Simulation summary

According to r²SCAN, the B_Si substitutional defect at the (114) symmetric [11̄0]-tilt grain boundary in C11b WSi₂ (solute swapped for a Si atom 2.6 Å from the plane of the boundary, one per 0.82 nm² of boundary area) (remark: not checked against measurements) has an E_seg relative to a substitutional site in bulk WSi₂ (negative if bound) of -0.20 eV.